Simulation summary

a-SiO2 functionalized with OH at 4.1 groups/nm², O atom (in a molecule with no bond to the surface; bonded to H and C; donating an H bond to O) of intact adsorbed EtCOOH, θ = 0.69 nm⁻² / HSE06 ΔSCF on r²SCAN+rVV10 geometries (remark: its lab check passed, but had no case like this; one small patch, and a learned potential made the glass; the surface is metastable, as it has a lower form) / O 1s core ionization energy (relative to the vacuum level of the surface with no adsorbate, calibrated using one experimental peak) 539.20 eV / ΔE_B(O 1s) relative to the substrate line 1.04 eV
amorphous InGaZnO4 with 6.9 OH per nm², O atom (bonded to O, and to O of the surface) of intact adsorbed O3, coverage 0.86 per nm² / r²SCAN ΔSCF on r²SCAN+rVV10 geometries (remark: its lab check passed, but had no case like this; one small patch, and a learned potential made the glass; the surface is metastable, as it has a lower form; a bond of the surface opens; less sure, as electrons probably drifted into a level that the hole pulls down) / O 1s core ionization energy (relative to the vacuum level of the surface with no adsorbate, calibrated using one experimental peak) 539.14 eV / ΔE_B(O 1s) relative to the substrate line 4.59 eV / O 1s XPS shift due to final-state effects, measured from the substrate's own peak 0.54 eV
ZrO2(-111) (monoclinic, clean surface), surface O atom (bonded to 3 Zr, and to Hf of the adsorbate; 0.4 Å below the adsorbate-free surface's top heavy atom) beside intact adsorbed HfCl4, θ = 0.75 nm⁻² / r²SCAN ΔSCF on r²SCAN+rVV10 geometries (remark: its lab check passed, but had no case like this; partly dissociated, with a bond stretched by over 18%) / O 1s core ionization energy (relative to the vacuum level of the surface with no adsorbate, calibrated using one experimental peak) 535.37 eV / ΔE_B(O 1s) relative to the substrate line 0.22 eV / O 1s core-level shift excluding final-state screening, relative to the same line of the substrate 0.09 eV / O 1s XPS shift due to final-state effects, measured from the substrate's own peak 0.13 eV
Si(110), with one H on each top Si atom, O atom (in ClMoO2; bonded to Mo; one of 2 alike) of the adsorbed product of the step Si-H* + MoO2Cl2 → Si-MoO2Cl* + HCl, coverage 0.80 per nm² / PBEsol ΔSCF on r²SCAN+rVV10 geometries (remark: its lab check passed, but had no case like this; the product may have lower forms; less sure, as electrons probably drifted into a level that the hole pulls down) / O 1s core ionization energy (relative to the vacuum level of the surface with no adsorbate, calibrated using one experimental peak) 535.45 eV
α-Al2O3 (0001) (hydroxylated, bridging OH: 15.3 nm⁻²), surface O atom (bonded to H and Al, and to Sn of the adsorbate; donating 2 H bonds to O; 0.3 Å above the adsorbate-free surface's top heavy atom) beside intact adsorbed SnCl4, θ = 0.73 nm⁻² / HSE06 ΔSCF on r²SCAN+rVV10 geometries (remark: its lab check passed, but had no case like this; a bond of the surface opens) / O 1s core ionization energy (relative to the vacuum level of the surface with no adsorbate, calibrated using one experimental peak) 536.55 eV / ΔE_B(O 1s) relative to the substrate line 2.39 eV
hydroxylated MgO(111), with 13.1 bridging OH per nm² / r²SCAN ΔSCF on r²SCAN+rVV10 geometries / O 1s core-level binding energy of an interior atom about 3 Å below the surface (relative to vacuum, calibrated against one experimental peak) 532.23 eV
hydroxylated monoclinic HfO2(-111), with 2.3 terminal OH and 2.3 bridging OH per nm², O atom (bonded to H and C; accepting an H bond from O) of intact adsorbed hexafluoroacetylacetone (enol), coverage 0.76 per nm² / r²SCAN ΔSCF on r²SCAN+rVV10 geometries (remark: its lab check passed, but had no case like this; at best metastable, as a reacted form is lower; a bond of the surface opens) / O 1s core ionization energy (relative to the vacuum level of the surface with no adsorbate, calibrated using one experimental peak) 538.76 eV / ΔE_B(O 1s) relative to the substrate line 3.55 eV / O 1s core-level shift excluding final-state screening, relative to the same line of the substrate 1.96 eV / O 1s XPS shift due to final-state effects, measured from the substrate's own peak 1.59 eV
amorphous Si3N4 slab terminated by NH2 (4.3 nm⁻²) and NH (4.3 nm⁻²), O atom (in C6O6W; bonded to C; 5.4 Å above the adsorbate-free surface's top heavy atom) of reacted W(CO)6 (inserted into a surface Si-N bond), θ = 0.86 nm⁻² / PBEsol ΔSCF on r²SCAN+rVV10 geometries (remark: its lab check passed, but had no case like this; one small patch, and a learned potential made the glass; the surface is metastable, as it has a lower form; other products may be lower) / O 1s core ionization energy (relative to the vacuum level of the surface with no adsorbate, calibrated using one experimental peak) 536.32 eV